formula, space group, functional, result, measured
C₂H₁₂MoN₆O₄, P2₁/m, r2SCAN+rVV10, electron mass (along b) 7.9 m_e; electron mass (at 7° from [101]) 23 m_e, -
C₃₂H₃₆N₂O₄S₂, P1̄, r2SCAN+rVV10, electron mass (at 17° from a) 1.4 m_e; electron mass (at 7° from b) 6.4 m_e, -
BaCa₂MnCl₈, P2/m, r2SCAN+U+rVV10, electron mass (along b) 1.5 m_e; electron mass (at 18° from [101]) 4.9 m_e; electron mass (at 17° from [10−1]) 11 m_e, -
Y2(CO3)2(C2O4)·2H2O, Cmcm, r2SCAN+rVV10, electron mass (along c) 5.1 m_e; electron mass (along a) 12 m_e; electron mass (along b) 45 m_e, -
NpSe2Br2, C2/m, r2SCAN+rVV10, electron mass (at 2° from [101]) 2.3 m_e; electron mass (along b) 9.0 m_e; electron mass (at 3° from [10−1]) 30 m_e, -
C4H6CuN3, I-42d, r2SCAN+rVV10, electron mass (in the ab plane) 4.8 m_e; electron mass (along c) 1.6 m_e, -
ZrVO2Cl2, Pmm2, r2SCAN+U+rVV10, electron mass (along b) 3.1 m_e; electron mass (along a) 4.3 m_e, -
LaPuCl6, P-6, r2SCAN+rVV10, electron mass (along c) 5.5 m_e, -
Li₃CrNp₂Se₆, C2/m, DFT-r2SCAN, electron mass (at 4° from [101]) 0.76 m_e; electron mass (at 6° from [10−1]) 1.5 m_e; electron mass (along b) 1.6 m_e, -
CeGdO2Te, I4mm, DFT-r2SCAN, electron mass (in the ab plane) 2.7 m_e; electron mass (along c) 18 m_e, -
NpTe₂Br₂, C2/m, r2SCAN+rVV10, electron mass (at 5° from [101]) 0.39 m_e; electron mass (along b) 2.6 m_e; electron mass (at 6° from [10−1]) 10 m_e, -
Rb₃NpSb₃Se₈, R3̄m, r2SCAN+rVV10, electron mass (in the ab plane) 6.0 m_e; electron mass (along c) 18 m_e, -
Bi₂ScO₄I, P4/mmm, DFT-r2SCAN, electron mass (in the ab plane) 0.20 m_e; electron mass (along c) 0.41 m_e, -
FeRhI₆, P3̄1m, r2SCAN+U+rVV10, electron mass (in the ab plane) 3.6 m_e; electron mass (along c) 2.6 m_e, -
Rb2Ni3F8, C2/m, r2SCAN+U, electron mass (along b) 14 m_e; electron mass (along c) 15 m_e, -
Cd₂Ga₃CrO₈, R3̄m, r2SCAN+U, electron mass (in the ab plane) 0.29 m_e; electron mass (along c) 0.28 m_e, -
C4H8Br4O2Sn, Pbcn, r2SCAN+rVV10, electron mass (along a) 0.49 m_e; electron mass (along c) 0.70 m_e; electron mass (along b) 4.6 m_e, -
Fr₂MnSe₂, Ibam, r2SCAN+rVV10, electron mass (along a) 0.26 m_e; electron mass (along b) 0.28 m_e; electron mass (along c) 0.28 m_e, -
K₂YInCl₆, R3, r2SCAN+rVV10, electron mass (in the ab plane) 2.1 m_e; electron mass (along c) 2.0 m_e, -
C₁₄H₈Br₂F₂O₂, P2₁/c, r2SCAN+rVV10, electron mass (along b) 1.5 m_e; electron mass (normal to the bc plane) 5.7 m_e; electron mass (along c) 42 m_e, -
LiAcVN₃, Cmcm, DFT-r2SCAN, electron mass (along c) 0.33 m_e; electron mass (along a) 0.42 m_e; electron mass (along b) 2.6 m_e, -
C₁₃H₁₇NO₃, P1̄, r2SCAN+rVV10, electron mass (at 23° from [110]) 3.1 m_e; electron mass (at 8° from [101]) 4.7 m_e; electron mass (at 15° from [1−1−1]) 6.3 m_e, -
GaCrTe₃, Pnma, r2SCAN+rVV10, electron mass (along a) 0.73 m_e; electron mass (along b) 0.91 m_e; electron mass (along c) 2.3 m_e, -
C₁₃H₁₉Cl₂NO, P1̄, r2SCAN+rVV10, electron mass (at 5° from c) 5.8 m_e; electron mass (at 6° from the normal to the ac plane) 17 m_e; electron mass (at 5° from the normal to the bc plane) 45 m_e, -
RbEuW2O8, C2/c, DFT-r2SCAN, electron mass (at 8° from the normal to the bc plane) 6.9 m_e; electron mass (along b) 30 m_e, -
Ba₄Gd₂Cd₃S₁₀, Cmc2₁, r2SCAN+rVV10, electron mass (along a) 0.37 m_e; electron mass (along c) 0.56 m_e; electron mass (along b) 1.2 m_e, -
CsBe₂AcF₈, R3̄, DFT-r2SCAN, electron mass (in the ab plane) 0.55 m_e; electron mass (along c) 0.56 m_e, -
CdTe, Pbca, r2SCAN+rVV10, electron mass (along c) 0.12 m_e; electron mass (along a) 0.14 m_e; electron mass (along b) 0.14 m_e, "CdTe (F-43m): electron mass 0.098 m_e (polaron mass, cyclotron resonance); CdTe (zincblende, F-43m): electron mass 0.11 m_e (300 K)"
Rb₂K₃RuO₆, C2/m, DFT-r2SCAN, electron mass (at 4° from a) 3.5 m_e; electron mass (at 4° from the normal to the ab plane) 14 m_e; electron mass (along b) 18 m_e, -
BaMo2O2(P2O7)2, P21/c, r2SCAN+U, electron mass (normal to the bc plane) 3.2 m_e; electron mass (along c) 8.0 m_e, -
Li3Ag3CuF8, C2/m, DFT-r2SCAN, electron mass (at 3° from a) 12 m_e; electron mass (along b) 26 m_e; electron mass (at 3° from the normal to the ab plane) 40 m_e, -
K₅ReO₆, C2/m, DFT-r2SCAN, electron mass (at 5° from [101]) 1.6 m_e; electron mass (along b) 2.3 m_e; electron mass (at 7° from [10−1]) 2.6 m_e, -